First-principles data

formula	case	functional	remark	min. Hf-O bond distance [angstrom]	maximum Hf–O bond length [angstrom]	interatomic distance between bonded Hf and F atoms [angstrom]	surface–adsorbate Hf–Cl bond length [angstrom]
am-HfO2 with a surface F concentration of 6.7 at./nm²	surface Hf atom (bonded to 5 O and F, and to Cl of the adsorbate; 3.4 Å below the adsorbate-free surface's top heavy atom) beside intact adsorbed SiCl4, at a coverage of 0.84/nm²	r2SCAN+rVV10	one small patch, and a learned potential made the glass; the surface is metastable, as it has a lower form; at best metastable, as a reacted form is lower	1.95	2.48	2.09	3.03